At the r²SCAN+rVV10 level, P63/mmc Zr3Al3C5(0001) on Cmc21 Ge2ON2(100) shows a closest atomic contact across the interface of 1.69 Å and an interface dipole potential of -5.41 eV.